Crystal	Symmetry	Case	Theory	Remark	Result
VWSe2S2	P-6m2	-	r²SCAN+rVV10	-	root-mean-square displacement of V along one axis at 0 K 0.040 angstrom; root-mean-square displacement of W along one axis at 0 K 0.027 angstrom; root-mean-square displacement of Se along one axis at 0 K 0.039 angstrom; root-mean-square displacement of S along one axis at 0 K 0.044 angstrom
barium indium selenide BaIn2Se4	I422	300 K	r²SCAN+rVV10	-	median heat-carrier MFP 23 nm; median group velocity v_g of the heat carriers 1.7 km s⁻¹; median relaxation time τ of the heat carriers 14 ps
barium calcium bismuth oxide Ba3CaBi2O9	P-3m1	conduction electrons	r²SCAN + SOC	The undoped crystal's own electrons and holes change the coefficient by 10 μV/K or more up to 10¹⁸ per cm³ at 600 K and up to 10¹⁹ at 900 K, and the second set's often at heavier doping and lower temperature too. Those values hang on the gap, and on giving electrons and holes the same relaxation time. r2SCAN usually makes a gap too narrow. HSE06 gives these bands a gap of 1.38 eV	Seebeck coefficient (1e+18 cm⁻³ doping, 600 K) -360 μV/K; Seebeck coefficient (1e+19 cm⁻³ doping, 600 K) -214 μV/K; Seebeck coefficient (1e+20 cm⁻³ doping, 600 K) -74 μV/K
La3CuSiSe7	P63	-	r²SCAN	-	300 K energy gap at the r²SCAN+rVV10 level 1.59 eV
Tl3SbS4	P-1	-	r²SCAN+rVV10 and r²SCAN	-	conduction-band Fröhlich electron–phonon coupling constant 1.53; binding energy of the electron polaron 28 meV; polaronic electron mass 0.47 m₀; effective LO phonon energy ħω_LO 18 meV
Sr4PdO6	R-3c	at 600 K	r²SCAN	-	κ_L along a in a single 100 nm grain 1.7 W m⁻¹ K⁻¹; intragranular κ_lat along the b axis (grain size 100 nm) 1.7 W m⁻¹ K⁻¹; κ_L along c in a single 100 nm grain 2.1 W m⁻¹ K⁻¹
rubidium samarium sulfide RbSmS2	R-3m	-	r²SCAN and r²SCAN+rVV10	-	max. polar LO freq. 289 cm-1
Ge2O3(SO4)	Pmn21	-	HSE	-	optical permittivity ε_opt 2.50; refractive index 1.58; birefringence δ 0.066; reflectance R (hν < E_g) 0.051; clamped-ion polarisability 11.2 Å³ per formula unit
LiFeMoO4Cl	P21/m	-	r²SCAN+U	-	formation energy relative to the convex hull 0.0 meV/atom; density 3.47 g/cm^3
Ag3(SeO4)F	P-43m	-	r²SCAN	signs depend on the cell's orientation	piezoelectric matrix element e14 (stress-charge form) 0.66 C/m2
bismuth tin selenide Bi2Sn4Se7	C2/m	-	r²SCAN + SOC	The undoped crystal's own electrons and holes change the coefficient by 10 μV/K or more up to 10²⁰ per cm³ at 300 K, up to 10²⁰ at 600 K and up to 10²¹ at 900 K, and the second set's often at heavier doping and lower temperature too. Those values, of which some even have their sign reversed, hang on the overlap, and on giving electrons and holes the same relaxation time. r2SCAN can close a real gap. HSE06 gives these bands no gap	ratio of electrical conductivity to relaxation time at room temperature without doping 11 ×10¹⁸ per Ω m s; ratio of electrical conductivity to relaxation time at 600 K without doping 20 ×10¹⁸ per Ω m s; ratio of electrical conductivity to relaxation time at 900 K without doping 27 ×10¹⁸ per Ω m s
barium dysprosium copper telluride BaDyCuTe3	Cmcm	-	r²SCAN+rVV10	-	gravimetric heat capacity at constant volume (298 K) 0.196 J/(g K)
strontium bismuth oxide Sr5Bi2O2	P4/mmm	-	r²SCAN+rVV10 and r²SCAN	-	wavenumber ν̃ of the most intense IR line 213 cm-1; intensity of the strongest infrared line 2789 km/mol; total infrared absorption intensity 4378 km/mol; max. polar LO freq. 364 cm-1
CrSnO(BO3)	Pnma	-	r²SCAN+U	-	ω_max 1340 cm-1; average phonon frequency 482 cm-1; Θ_D from the first moment of the phonon DOS 924 K; largest phonon band gap 253 cm-1; zero-point energy 89.6 meV/atom; gravimetric heat capacity at constant volume (298 K) 0.472 J/(g K)
Ba7Sn(BO3)6	R-3	-	r²SCAN	-	Raman shift Δν̃ of the most intense peak 331 cm-1; % of total integrated Raman intensity in the dominant peak 22; scattering efficiency of the most intense Raman band 43 ×10⁻⁹ per cm per sr; summed Raman efficiency ΣS_i (all peaks) 200 ×10⁻⁹ per cm per sr; average electronic dielectric constant 3.11
manganese ruthenium oxide MnRuO4	I41md	300 K	r²SCAN+U	-	κ_L 29 W m⁻¹ K⁻¹; monoisotopic lattice thermal conductivity 30 W m⁻¹ K⁻¹; κ_ph with boundary scattering for 100 nm grains 16 W m⁻¹ K⁻¹; phonon thermal diffusivity D_ph 9.7 mm²/s; ρc_v 3.00 MJ/(m³ K); specific-heat-weighted anharmonic phonon linewidth in percent of frequency 0.74